Calculated properties

Q: What does r2SCAN+D3(BJ) give for ordered Ga₀.₄Al₀.₆As in No. 8 (remark: doubtful)?
A: The me* is 0.34 m₀.